Calculated properties

Formula & Case & Theory & Remark & log10(k/s⁻¹) from the adsorbed state at 400 °C \\
\hline
SiOCH, modeled as methylated amorphous SiO$_{2}$ with 2.8 Si-CH$_{3}$ and 1.4 OH per nm² & reaction O-[C4H12NSi]* + MoO2Cl2 → O-MoOCl2(O[C4H12NSi])* at a full inhibitor layer of bis(dimethylamino)dimethylsilane (bound by SiMe2(NMe2)2 + H* → SiC4H12N* + C2H7N; 0.7 per nm²), surface cell area 1.45 nm², p = 10 Pa & transition-state theory on optB88-vdW//r2SCAN+rVV10 & not checked against measurements; from a constrained structure, not a true saddle; one patch of a glass that a learned potential made; the slab may have a lower form; with estimated vibrations & -0.6 \\